1. KNaYCl5 (space group C2/c): r2SCAN+rVV10 3p-projected electron count per K site in the occupied bands 6.0, barycentre of the filled part of the K 3p band referenced to the valence band edge Ev -11.27 eV, 4d-projected electron count per Y site in the occupied bands 1.6, 3p-projected electron count per Cl site in the occupied bands 5.6, barycentre of the filled part of the Cl 3p band referenced to the valence band edge Ev -1.08 eV
2. La2ZnAl (space group P4/mmm): r²SCAN (remark: metallic, and in good metals electrons carry most of the heat) ratio of bulk modulus to shear modulus 1.81, vl 3.82 km s⁻¹, transverse acoustic velocity 2.15 km s⁻¹, vm 2.39 km s⁻¹, Debye temperature (ΘD) 237 K, minimal lattice thermal conductivity (k_min) 0.50 W/(m K)